Formula & Space group & Functional & E$_{form}$ [eV atom⁻¹] \\
\hline
F8 Nb1 Sc1 & Amm2, #38 & GGA-PBEsol & -3.37 \\
As2 O2 S3 & C2/c, #15 & rev-vdW-DF2 & -0.34 \\